First-principles data

| Formula | System | Theory | Remark | Length of the new Si-Si bond in the product [Å] | d_N–Si (newly formed bond, final state) [angstrom] |
|---|---|---|---|---|---|
| bare Si(100), with buckled dimers (p(2×2)) | reaction SiH3(NiPr2) → SiH3* + NiPr2* (dissociative adsorption), 1.18 nm² cell | r²SCAN+rVV10 | the path was followed in a higher electronic state | 2.34 | 1.73 |